At the r²SCAN level, orthorhombic Mn<sub>3</sub>NiRh<sub>4</sub> (Pmmm, orthorhombic) shows an interband part of Im ε(ω) at a photon energy of 3 eV of 23 and an interband part of Im ε(ω) at a photon energy of 5 eV of 6.1. At the r²SCAN level, ZrCoIn5 (P4/mmm) shows an interband part of Im ε(ω) at a photon energy of 0.5 eV of 23, an interband part of Im ε(ω) at a photon energy of 0.75 eV of 25, an interband part of Im ε(ω) at a photon energy of 1 eV of 27, an interband part of Im ε(ω) at a photon energy of 1.25 eV of 27, an interband part of Im ε(ω) at a photon energy of 1.5 eV of 24 and an interband part of Im ε(ω) at a photon energy of 2 eV of 22. At the r²SCAN level, Zr3Si (I4/mmm) shows an interband part of Im ε(ω) at a photon energy of 0.5 eV of 66, an interband part of Im ε(ω) at a photon energy of 0.75 eV of 62, an interband part of Im ε(ω) at a photon energy of 1 eV of 40, an interband part of Im ε(ω) at a photon energy of 1.25 eV of 34, an interband part of Im ε(ω) at a photon energy of 1.5 eV of 28 and an interband part of Im ε(ω) at a photon energy of 2 eV of 21. According to r²SCAN, cubic CeK<sub>4</sub>O<sub>12</sub>Pa<sub>3</sub> (Im-3m, cubic) has an interband part of Im ε(ω) at a photon energy of 3 eV of 0.94 and an interband part of Im ε(ω) at a photon energy of 5 eV of 3.4. At the r²SCAN level, orthorhombic Ag<sub>4</sub>Si<sub>4</sub>Sr<sub>3</sub> (Immm, orthorhombic) shows an interband part of Im ε(ω) at a photon energy of 0.5 eV of 42, an interband part of Im ε(ω) at a photon energy of 0.75 eV of 35, an interband part of Im ε(ω) at a photon energy of 1 eV of 17, an interband part of Im ε(ω) at a photon energy of 1.25 eV of 14, an interband part of Im ε(ω) at a photon energy of 1.5 eV of 9.8 and an interband part of Im ε(ω) at a photon energy of 2 eV of 8.2. According to r²SCAN, orthorhombic GeIrLu (Pnma, orthorhombic) has an interband part of Im ε(ω) at a photon energy of 3 eV of 13 and an interband part of Im ε(ω) at a photon energy of 5 eV of 9.3. At the r²SCAN level, tetragonal AgAu<sub>4</sub>Pd<sub>4</sub> (I4/mmm, tetragonal) shows an interband part of Im ε(ω) at a photon energy of 3 eV of 11 and an interband part of Im ε(ω) at a photon energy of 5 eV of 4.9. At the r²SCAN level, tetragonal Ca<sub>2</sub>CuGa<sub>3</sub>Pt<sub>4</sub> (P-4m2, tetragonal) shows an interband part of Im ε(ω) at a photon energy of 3 eV of 8.9 and an interband part of Im ε(ω) at a photon energy of 5 eV of 5.7. According to r²SCAN, Mg4IrAu2 (R-3m) has an interband part of Im ε(ω) at a photon energy of 0.5 eV of 38, an interband part of Im ε(ω) at a photon energy of 0.75 eV of 29, an interband part of Im ε(ω) at a photon energy of 1 eV of 24, an interband part of Im ε(ω) at a photon energy of 1.25 eV of 18, an interband part of Im ε(ω) at a photon energy of 1.5 eV of 19 and an interband part of Im ε(ω) at a photon energy of 2 eV of 20. According to r²SCAN, hexagonal In<sub>9</sub>KNi<sub>2</sub> (P6/mmm, hexagonal) has an interband part of Im ε(ω) at a photon energy of 0.5 eV of 44, an interband part of Im ε(ω) at a photon energy of 0.75 eV of 49, an interband part of Im ε(ω) at a photon energy of 1 eV of 48, an interband part of Im ε(ω) at a photon energy of 1.25 eV of 56, an interband part of Im ε(ω) at a photon energy of 1.5 eV of 52 and an interband part of Im ε(ω) at a photon energy of 2 eV of 26. According to r²SCAN, monoclinic Ca<sub>8</sub>Ga<sub>2</sub>Ir (C2/m, monoclinic) has an interband part of Im ε(ω) at a photon energy of 0.5 eV of 36, an interband part of Im ε(ω) at a photon energy of 0.75 eV of 31, an interband part of Im ε(ω) at a photon energy of 1 eV of 27, an interband part of Im ε(ω) at a photon energy of 1.25 eV of 19, an interband part of Im ε(ω) at a photon energy of 1.5 eV of 21 and an interband part of Im ε(ω) at a photon energy of 2 eV of 15. At the r²SCAN level, CaRh6Se8 (R-3) shows an interband part of Im ε(ω) at a photon energy of 0.5 eV of 23, an interband part of Im ε(ω) at a photon energy of 0.75 eV of 28, an interband part of Im ε(ω) at a photon energy of 1 eV of 18, an interband part of Im ε(ω) at a photon energy of 1.25 eV of 23, an interband part of Im ε(ω) at a photon energy of 1.5 eV of 19 and an interband part of Im ε(ω) at a photon energy of 2 eV of 17.